{"formula": "BaSrScNbO6", "sg": "Cm", "xc": "GW (G0W0 from HSE06)", "calculated direct band gap [eV]": 4.960}